DFT results

When [TiO(OH)4]²⁻ + H3PO4 ⇌ [Ti(PO4)(OH)3(H2O)]²⁻ + H2O in water (ligand, in any protonation state: phosphate) is calculated with ωB97M-V/C-PCM//B3LYP-D4 with no outer waters (remark: not checked against measurements, and ωB97M-V/SMD's mean absolute error on binding constants is 8.1 log units), the log K_eq at 25 °C is 24.7.

We ran harmonic transition-state theory on optB88-vdW//rev-vdW-DF2 on the splitting of surface-bound C6H6 into surface-bound cyclo[CCHCHCHCHCH] and one H adatom on the (10-11) face of ruthenium (remark: the same calculation in rev-vdW-DF2 missed its lab check on barriers) and found that its log₁₀ of the forward rate constant k_f (s⁻¹) at 200 °C is 7.9, its log₁₀ of the forward rate constant k_f (s⁻¹) at 300 °C is 8.8, its log₁₀ of the forward rate constant k_f (s⁻¹) at 400 °C is 9.5, its log10(k_rev/s⁻¹) at 300 °C, per site at unit coverages is 7.7 and its log10 of the reactive sticking coefficient at 300 °C is 0.0.

We ran r²SCAN+rVV10 on the P21/c monoclinic phase of Hf0.5Zr0.5O2 with La dopants at 12.5% of cation sites and charge-neutralizing O vacancies at 3.12% of sites (clamped to the polar phase's (001) plane at +2% biaxial strain, in its own lowest orientation, one quasi-random Hf14Zr14La4O62 cell) and found that its V per cation is 36.15 Å^3 and its mean of the two in-plane normal stresses (positive in tension) is 0.2 GPa.

We ran r²SCAN+rVV10 on a surface Rh atom (bonded to 9 Rh, and to Cl of the adsorbate; level with the adsorbate-free surface's top heavy atom; one of 8 alike) beside reacted PCl3 (split into P (on Rh) and 3 × Cl (on Rh)) on Rh(111) (clean surface) (coverage 1.01 per nm²) (remark: other products may be lower) and found that its d_min(Rh–Rh) is 2.61 Å, its length of the longest rhodium–rhodium bond is 2.76 Å and its distance from surface Rh to the bonded Cl atom of the adsorbate is 2.40 Å.

When gaseous NiF3 (name: nickel trifluoride) is calculated with ωB97M-V//ωB97X-D3(BJ) (remark: a ground state's spin is unsure; not a one-electron transition, so may not be a spectrum's first strong band), the energy change of the cation on relaxation from the neutral geometry is -0.03 eV.

We ran ωB97M-V//ωB97X-D3(BJ) on gaseous PbCl4 (name: lead tetrachloride) and found that its energy change of the cation on relaxation from the neutral geometry is -0.99 eV and its energy of the optimised anion relative to the vertically formed anion is -0.94 eV.

When Ba on W's site in 2H-WSe2 [P63/mmc] is calculated with DD-RSH-CAM, the (−2/−1) level relative to the valence band maximum is 1.05 eV and the (−2/−1) level's depth below the conduction band minimum is 0.46 eV.

When an ordered alloy with Y substituting for 1 of 2 Al atoms in AlN [P63mc] (wurtzite structure, neutral AlYN2 cell of symmetry P3m1, Y fills whole (0001) planes, in tension along [0001], other stresses relaxed) is calculated with DFT-r2SCAN, the volume change at 15% tensile strain is 6.9 %, the volume change at 17.5% tensile strain is 8.8 %, the volume change at 20% tensile strain is 11.1 % and the volume change at 22.5% tensile strain is 13.8 %.